Calculated properties

rev-vdW-DF2 run on solid Cu(C5H2F7N2)2 (C5H2F7N2 has SMILES N=C(C(F)=C([NH-])C(F)(F)F)C(F)(F)F), crystalline molecular solid, P42/n symmetry, primitive-cell Z = 4 finished: d_avg(Cu–N) = 1.957 Å, closest intermolecular F···H contact = 2.36 Å, minimum intermolecular F–F distance = 2.74 Å, closest intermolecular F···N contact = 3.03 Å, closest intermolecular Cu···C contact = 3.58 Å